Computed values

formula & space group & theory & shear modulus μ [GPa] & elastic modulus (E) [GPa] \\
\hline
Zr3TiB8 & P6/mmm & r²SCAN & 243 & 548 \\
zinc-blende magnesium selenide & - & r²SCAN & 18 & 47 \\